Task: estimate the DFT (PBEsol) result for Cr3TiGe2C2 (P3m1).
Answer: theoretical density 6.83 g/cm3, energy relative to competing phases 4 meV atom⁻¹ and total density of states (TDOS) at E_F 0.58 per eV per atom

Q: What does r2SCAN meta-GGA give for Na6UMo4O18 (P-1)?
A: The theoretical density is 4.00 g/cm3, the energy relative to competing phases is 15 meV atom⁻¹ and the E_coh per atom is 5.31 eV atom⁻¹.